{"formula": "N4 Sn3", "sg": "No. 159", "xc": "RPBE", "remark": "doubtful", "m_h* (harmonic average over directions) [m0]": 1.489}
{"formula": "monoclinic HfO2", "sg": "P21/c", "case": "-1.5% biaxial strain in the (001) plane", "xc": "PBEsol", "remark": "doubtful", "m_h* (harmonic average over directions) [m0]": 3.041}
{"formula": "ordered ScIn0.5Ga0.5O3", "sg": "No. 146", "case": "+3% uniaxial strain along [1-100], other dimensions held", "xc": "LDA", "remark": "doubtful", "m_h* (harmonic average over directions) [m0]": 1.907}
{"formula": "CaSO4", "sg": "Pmn21", "xc": "PBE", "remark": "doubtful", "m_h* (harmonic average over directions) [m0]": 3.572}
{"formula": "K6 O7 Si2", "sg": "No. 14", "case": "+0.8% uniaxial strain along [010]", "xc": "PBEsol", "remark": "doubtful", "m_h* (harmonic average over directions) [m0]": 7.506}
{"formula": "ordered Hf0.25Zr0.75O2", "sg": "No. 21", "xc": "mBJ", "remark": "doubtful", "m_h* (harmonic average over directions) [m0]": 2.741}
{"formula": "ordered Ga0.5Al0.5N", "sg": "No. 160", "xc": "AM05", "m_h* (harmonic average over directions) [m0]": 0.496}
{"formula": "Ga2AlSbAs2", "sg": "Cm", "case": "+1% biaxial strain in the (001) plane", "xc": "SCAN", "m_h* (harmonic average over directions) [m0]": 0.114}
{"formula": "Hf1 O9 Pb3 Zr2", "sg": "No. 38", "xc": "PBE", "m_h* (harmonic average over directions) [m0]": 0.616}
{"formula": "Al1 Hf1 La1 O6 Pb1", "sg": "No. 216", "xc": "PBE", "m_h* (harmonic average over directions) [m0]": 0.911}
{"formula": "KAuS5", "sg": "Ibam", "xc": "PBEsol", "remark": "doubtful: the differences between the cells may be largely numerical noise or rounding", "m_h* (harmonic average over directions) [m0]": 1.662}
{"formula": "ordered AlP0.5As0.5", "sg": "No. 216", "xc": "r²SCAN", "m_h* (harmonic average over directions) [m0]": 0.307, "polycrystalline shear modulus in the Voigt-Reuss-Hill approximation [GPa]": 48.26, "polycrystalline Young's modulus (Hill) [GPa]": 121.2, "maximum phonon frequency at Γ (simulation cell) [1/cm]": 418.9, "energy relative to the R3m ordering [meV/atom]": -0.011}
{"formula": "wurtzite CdTe", "case": "+3% biaxial strain in the (0001) plane", "xc": "revPBE", "m_h* (harmonic average over directions) [m0]": 0.145, "strain energy E_s [meV/atom]": 12.32, "mean in-plane stress σ_∥ (positive = tensile) [GPa]": 1.701, "experiment": "unstrained CdTe (F-43m): hole mass 0.72 m_e"}
{"formula": "As1 B3 P2", "sg": "No. 8", "xc": "PBEsol", "m_h* (harmonic average over directions) [m0]": 0.338}
{"formula": "Ba3 O9 Sn2 Ti1", "sg": "No. 123", "case": "+1.6% biaxial strain in the (100) plane, other dimensions held", "xc": "r²SCAN", "m_h* (harmonic average over directions) [m0]": 1.808, "strain energy E_s [meV/atom]": 7.558, "mean in-plane stress σ_∥ (positive = tensile) [GPa]": 5.757}
{"formula": "Al2TeSe", "sg": "R3m", "xc": "LDA", "m_h* (harmonic average over directions) [m0]": 0.306, "polycrystalline shear modulus in the Voigt-Reuss-Hill approximation [GPa]": 16.78, "polycrystalline Young's modulus (Hill) [GPa]": 42.16, "elastic modulus C11 [GPa]": 86.94, "elastic modulus C12 [GPa]": 22.45}
{"formula": "Rb5AgSe3", "sg": "P-62m", "xc": "r²SCAN+D3(BJ)", "remark": "doubtful", "m_h* (harmonic average over directions) [m0]": 2.678}
{"formula": "Ge3Si3N8", "sg": "R-3m", "case": "+0.5% biaxial strain in the (0001) plane", "xc": "PBE+D3(BJ)", "m_h* (harmonic average over directions) [m0]": 0.853, "strain energy E_s [meV/atom]": 0.889, "mean in-plane stress σ_∥ (positive = tensile) [GPa]": 3.300}
{"formula": "ordered InTe0.5Se0.5", "sg": "No. 160", "xc": "r²SCAN", "m_h* (harmonic average over directions) [m0]": 0.133}
{"formula": "Br3 Cs2 I3 Se1", "sg": "No. 160", "xc": "PBEsol", "m_h* (harmonic average over directions) [m0]": 1.001}
{"formula": "As2 O5 Si1", "sg": "No. 36", "xc": "LDA", "m_h* (harmonic average over directions) [m0]": 1.354}
{"formula": "Ba2 Ca1 O9 Ti3", "sg": "No. 164", "case": "on the lattice of Ba2SrTi3O9", "xc": "LDA+U", "remark": "doubtful", "m_h* (harmonic average over directions) [m0]": 1.148}
{"formula": "Ba1 Li1 P1", "sg": "No. 189", "xc": "PBE+D3(BJ)", "m_h* (harmonic average over directions) [m0]": 0.280, "polycrystalline shear modulus in the Voigt-Reuss-Hill approximation [GPa]": 18.37, "polycrystalline Young's modulus (Hill) [GPa]": 47.80, "elastic modulus C11 [GPa]": 50.22, "elastic modulus C12 [GPa]": 32.68}
{"formula": "Hg1 Pb4 S5", "sg": "No. 119", "xc": "LDA", "m_h* (harmonic average over directions) [m0]": 0.631}